When Sn2SiGeO8 (P1) is calculated with DFT (PBE), the energy of mixing from SnSiO4 and SnGeO4 in the C2 structure is 6.073 meV/atom.